{"compound": "3C-SiC", "space_group": "F-43m", "system": "Fe on Si's site, 3C polytype, charge +2, spin 1, about Td symmetry, nucleus: Si with 4 C at 1.88 to 1.89 Å, 5.34 Å from the atom with the most spin, mean of 12 alike", "method": "hybrid DFT (HSE06)", "remark": "may be spin-contaminated; the isotropic part lacks core polarization", "²⁹Si Fermi contact term [MHz]": -1.25, "²⁹Si anisotropic hyperfine parameter b (with A∥ = a + 2b) [MHz]": -0.13}
{"compound": "aqueous cleavage of the Si-P bond of SiH2(OH)-PH2 (a cluster model of phosphorus-doped silicon) by water (helped by NH3)", "system": "with 3 extra explicit water molecules and 1 M etchant, via an associative route", "method": "ωB97M-V/C-PCM//B3LYP-D4", "remark": "this method missed its lab check", "ΔG(separated reactants → reactant complex) at 25 °C [kJ mol⁻¹]": 21.0, "ΔG‡(TS1) vs. separated reactants (Si–O formation + H transfer, 25 °C) [kJ mol⁻¹]": 51.5, "free-energy difference at 25 °C (first intermediate, an adduct, minus separated reactants) [kJ mol⁻¹]": 36.6, "free energy of the second transition state (Si–P bond breaking) relative to the isolated reactants at 25 °C [kJ mol⁻¹]": 39.6, "G(INT2) − G(separated reactants) at 25 °C (bond broken, new group on the center) [kJ mol⁻¹]": 10.3, "ΔG‡ for H transfer via TS3 measured from the separated reactants at 25 °C [kJ mol⁻¹]": 21.4}